Task: estimate the r²SCAN+rVV10 result for Hg3W8Se16 (P-3m1).
Answer: bulk modulus 43 GPa

Q: What does HSE06 hybrid DFT give for BaPbS2 (C2/c)?
A: The calculated least direct gap is 2.40 eV.